DFT results

We ran r²SCAN on As4S6 (arsenic sesquisulfide) (space group #227) and found that its electronic contribution to the dielectric constant from r2SCAN is 3.78. When As4S6 (phase not stated) is measured, the electronic permittivity is 7.5.

When FeAsO4 (iron(III) arsenate) (space group #60) is calculated with r²SCAN+U, the magnetic moment is 0.00 Bohr magnetons per atom.

We ran r²SCAN+rVV10 on the (101) facet of LiCa2SbO (space group #123) and found that its surface energy γ is 0.89 J/m^2.

We ran r²SCANh on BaTaO2N (BTON) (space group #26) and found that its ε_inf is 5.49, its lowest zone-centre optical mode frequency is 94 cm^-1 and its highest Γ-point phonon frequency including LO–TO splitting is 1005 cm^-1.

When the (10-11) facet of PbAs2O6 (space group #162) is calculated with r²SCAN, the surface energy γ is 0.57 J/m^2.

We ran r²SCAN+rVV10 on Rb2BeSnTe4 (space group #70) and found that its heat of formation is -0.67 eV/atom.

We ran Boltzmann equation in r²SCAN on SiS2 (space group I4122) (temperature: 300) and found that its orientation-averaged phonon thermal conductivity at 300 K from r²SCAN Boltzmann transport calculations is 2.99 W/m·K, its smallest principal value of the lattice thermal conductivity tensor at 300 K calculated with the r²SCAN functional is 1.52 W/m·K, its lattice thermal conductivity anisotropy κ_max/κ_min at 300 K (r2SCAN) is 3.9, its average frequency-normalised phonon broadening at 300 K at the r2SCAN level is 1.4 % and its proportion of κ_L due to wave-like phonon tunnelling at 300 K (Boltzmann equation, r2SCAN) is 14.11 %.

We ran r²SCAN+rVV10 on BiSnSe3 (space group #160) and found that its theoretical electronic band gap is 0.00 eV.

When the (101) facet of TaMo (space group #129) is calculated with r²SCAN, the electron work function is 4.24 eV.

We ran r²SCAN+rVV10 on NiAs-type magnesium telluride (space group #194) and found that its bulk modulus K is 52 GPa.

We ran AMSET without the carriers' screening of phonons (r²SCAN's bands fitted to HSE06's, with spin-orbit coupling) on Cu2HgTiSe4 (space group #111) (temperature: 600, bands: hse06, carriers: holes, doping: 19) and found that its Seebeck coefficient calculated with AMSET at 600 K and a hole concentration of 10¹⁹ cm⁻³ is 442 μV K⁻¹, its AMSET-calculated p-type power factor maximized over carrier concentration at 600 K is 14.6 μW/(cm K²), its doping-optimised p-type AMSET power factor along the most favourable axis at 600 K is 15.2 μW/(cm K²), its p-type power factor anisotropy at 600 K (AMSET, best-axis peak over worst-axis value at the same doping) is 1.1 and its peak p-type ZT at 600 K with an assumed lattice thermal conductivity is 0.58.

When Al2O3 (aluminum(III) oxide) (space group #36) (temperature: 300) is calculated with HSE, the κ_L along c at 300 K (HSE06, phonon BTE) is 37.37 W/m·K. As measured, Al2O3 (sapphire, R-3c) has a thermal conductivity of 40 W/(m K) (single crystal, along c, 298 K).

When NbS3 (space group P21/m) is calculated with vdW-DF-cx, the magnetic moment is 0.00 Bohr magnetons per atom.

We ran r²SCAN+U, quasi-harmonic to first order on Pt2TiO6 (space group P21212) and found that its average linear thermal expansion coefficient at 300 K (r2SCAN+U) is 5.0 ppm/K, its mean linear thermal expansion coefficient from 300 to 1000 K calculated with r2SCAN+U is 6.5 ppm/K, its thermodynamic Grüneisen parameter at 300 K from r2SCAN with a Hubbard U correction is 1.20 and its thermal pressure coefficient (∂P/∂T)_V at 300 K (r2SCAN+U) is 3.33 MPa/K.

We ran GGA-PBEsol on ZnAlBO4 (space group Pnma) and found that its mass density is 4.51 g/cc and its energy relative to competing phases is 44 meV/atom.

When CaY3BiSe3 (space group #221) is calculated with r²SCAN+rVV10, the cell volume per atom is 26.2 Å^3/atom.

When Ba3Sr2Ge2N6 (space group #15) (gap: G0W0, wavelength: 193, period: 100, width: 30, height: 150) is calculated with Meep, on r²SCAN with the gap of G0W0 from r²SCAN, the wire-grid polarizer extinction ratio at 193 nm is 54.8 dB and the wire grid polarizer transmission (193 nm) is 28 %.

When Ta2CoNi4 (space group #12) (pair: Co Ni) is calculated with PET-OMATPES, in a cluster expansion on structures that the potential relaxed and DFT didn't (remark: not scaled to DFT), the DFT-scaled ordering energy (ML potential cluster expansion) is 4 meV/atom.

When the (111) facet of D03 Ta3W (space group #225) is calculated with r²SCAN, the electron work function is 3.90 eV.

When AgGaTe2 (silver gallium ditelluride) (space group #122) (temperature: 600, bands: hse06, carriers: electrons, doping: 19) is calculated with r²SCAN's bands fitted to HSE06's (with spin-orbit coupling), the HSE06+SOC band gap of the bands used is 1.06 eV.

We ran r²SCAN on GaAl4N5 (space group #44) (temperature: 300, grain: 20) and found that its max. principal κ_L (300 K, BTE, r2SCAN) is 146.95 W/m·K, its lattice contribution to the thermal conductivity at 300 K (directional average, single isotope per element, r2SCAN + BTE) is 115.01 W/m·K, its four-phonon scattering rate of heat-carrying phonons normalized to their total rate at 300 K (Boltzmann equation, r2SCAN functional) is 1.5 %, its phonon mean free path at 50% cumulative lattice thermal conductivity at 300 K (BTE, r2SCAN) is 232.2 nm, its a-axis lattice thermal conductivity at 300 K (r2SCAN, phonon BTE) is 146.95 W/m·K and its lattice contribution to the thermal conductivity along b at 300 K (Boltzmann transport, r2SCAN meta-GGA) is 76.82 W/m·K.

When the (01-12) surface of WO3 (space group R3c) is calculated with r²SCAN, the valence band maximum below the vacuum level is 8.02 eV.

We ran Boltzmann equation in PET-MAD, on a structure that the potential relaxed and DFT didn't on ZnGe3As2 (space group #36) (temperature: 300) and found that its average κ_L at 300 K (MLIP, BTE) is 14.50 W/m·K, its lattice thermal conductivity (LTC) along the highest-LTC direction, MLFF-based BTE, 300 K is 15.09 W/m·K, its lattice thermal conductivity along the least conductive direction at 300 K (BTE, machine-learned potential) is 14.01 W/m·K, its κ_L,max/κ_L,min at 300 K (MLIP, BTE) is 1.08, its orientation-averaged phonon thermal conductivity at 300 K excluding phonon-isotope scattering (BTE with MLIP force constants) is 15.13 W/m·K and its MLIP-BTE average phonon linewidth normalized by frequency at 300 K is 0.75 %.

We ran r²SCAN+D3 on BiZrTe3 (space group #160) and found that its heat of formation is -0.58 eV/atom.